{"compound": "CuAu4Zn5", "space_group": "P4/mmm", "method": "DFT-r2SCAN", "plasma frequency [eV]": 8.33, "rms Fermi velocity [×10⁵ m/s]": 13.3, "resistivity times mean free path [×10⁻¹⁶ Ω m²]": 9.64, "lowest plasma frequency [eV]": 7.84, "highest plasma frequency [eV]": 8.56, "resistivity times mean free path along best axis [×10⁻¹⁶ Ω m²]": 9.04}
{"compound": "LaPtGe2", "space_group": "Cmcm", "method": "DFT-r2SCAN", "unscreened plasma energy of free electrons [eV]": 4.39, "least unscreened plasma energy over polarisations [eV]": 2.99, "lowest plasmon [eV]": 13.32, "sunlight absorbed by an opaque piece [%]": 45, "daylight through a 10 nm film [%]": 29, "width of hyperbolic range [eV]": 0.00}
{"compound": "C₁₃H₁₅FO₂", "space_group": "P-1", "method": "r2SCAN+rVV10", "mean electron mass [m_e]": 12.00}
{"compound": "CsRbGeTe₂Se", "space_group": "C2/m", "method": "r2SCAN+rVV10", "energy of formation [eV/atom]": -0.9}
{"compound": "Gd₆MoO₁₂", "space_group": "R-3", "method": "r2SCAN shifted to the HSE06 gap", "refractive index at 589 nm (across c)": 2.23, "refractive index at 589 nm (along c)": 2.18}
{"compound": "Ac₂PbAt₂", "space_group": "R-3m", "method": "r2SCAN+rVV10", "field gradient Vzz (Ac) [×10²¹ V/m²]": 3.04, "field gradient's asymmetry (Ac)": 0.00, "field gradient Vzz (Pb) [×10²¹ V/m²]": 2.14, "field gradient's asymmetry (Pb)": 0.00, "field gradient Vzz (At) [×10²¹ V/m²]": -2.41, "field gradient's asymmetry (At)": 0.00}
{"compound": "K2CdSnBr6", "space_group": "R3", "method": "r2SCAN+rVV10", "volume [Å³/atom]": 34}
{"compound": "PrCuAl3", "space_group": "I4mm", "method": "DFT-r2SCAN", "absorption of a small sphere in water (400 to 700 nm) [μm²/μm³]": 12, "absorption of a small sphere in water (700 to 1350 nm) [μm²/μm³]": 4.6}
{"compound": "Cd₃In₂Se₆", "space_group": "R3", "method": "r2SCAN+rVV10", "field gradient Vzz (Cd) [×10²¹ V/m²]": -7.84, "field gradient's asymmetry (Cd)": 0.28}
{"compound": "Mg3InGa7", "space_group": "Cmcm", "method": "DFT-r2SCAN", "mean Bader charge (Mg) [e]": 1.50, "mean Bader charge (In) [e]": -0.59, "mean Bader charge (Ga) [e]": -0.56}
{"compound": "Y2NpO6", "space_group": "Immm", "method": "r2SCAN+U", "energy above hull [meV/atom]": 8, "density [g/cm³]": 7.55}
{"compound": "RaMnOsO₆", "space_group": "C2", "method": "DFT-HSE06", "theoretical least direct gap [eV]": 1.58}
{"compound": "Al(NH₃)₂I₃", "space_group": "C2/m", "method": "r2SCAN+rVV10 shifted to the HSE06 gap", "refractive index at 589 nm (at 3° from c)": 1.86, "refractive index at 589 nm (nearly perpendicular to the bc plane)": 2.07, "refractive index at 589 nm (along b)": 2.08}
{"compound": "Fr₃CeF₆", "space_group": "C2/m", "method": "DFT-HSE06", "sizes of the largest moments within atomic spheres (Ce) [μB]": 0.93}
{"compound": "Y₆AgIn₃", "space_group": "P2₁/m", "method": "DFT-r2SCAN", "Curie Weiss temperature [K]": 180}
{"compound": "ErPdIn", "space_group": "P-62m", "method": "DFT-r2SCAN", "reflectance (450 nm) [%]": 50, "reflectance (550 nm) [%]": 46, "reflectance (633 nm) [%]": 50, "reflectance (650 nm) [%]": 52}